DFT results

formula & system & theory & remark & vacuum-level shift on going from the negatively to the positively polarised face [eV] \\
\hline
isolated slab with 8 metal-atom layers built from bulk ferroelectric Pca21 Hf$_{0.5}$Zr$_{0.5}$O$_2$ in the (101) orientation & polar axis c, Hf and Zr in alternate planes, with 4 H2O taken up on each face and 1 × (H⁺ taken off on the positive face and H⁺ added on the negative face) per 37 Å² cell & PBEsol on r2SCAN+rVV10 geometries & not checked against measurements; some molecules are loosely bound and turn easily; sensitive to the arrangement of H & 1.25 \\
a free-standing (011) film of 8 cation layers cut from polar orthorhombic (Pca21) HfO2 & polar axis c, with 3 H2O taken up on each face and 1 × (H⁺ taken off on the positive face and H⁺ added on the negative face) per 37 Å² cell & PBEsol on r2SCAN+rVV10 geometries & not checked against measurements; some molecules are loosely bound and turn easily; sensitive to the arrangement of H & -0.15 \\
isolated slab with 8 metal-atom layers built from bulk ferroelectric Pca21 ZrO$_2$ in the (101) orientation & polar axis c, with 1 × (O replaced by N on the positive face and H⁺ added on the negative face) per 37 Å² cell & r2SCAN on r2SCAN+rVV10 geometries & not checked against measurements; sensitive to the arrangement of H & 0.44 \\